{"compound": "amorphous indium-gallium oxide (3:1 In:Ga)", "system": "O atom (bonded to 2 In and 1 Ga; 2.94 Å from the defect) at interstitial H (charge -1; as H on metal; nearest metals In at 1.8 Å, In at 1.9 Å, Ga at 3.1 Å, In at 3.2 Å and In at 3.4 Å)", "method": "HSE06 on r²SCAN geometries", "remark": "such values missed their lab check; a learned potential made the glass; usually not the lowest form at this charge; includes a lasting rearrangement of the glass", "NQCC C_Q for ¹⁷O [MHz]": 4.85}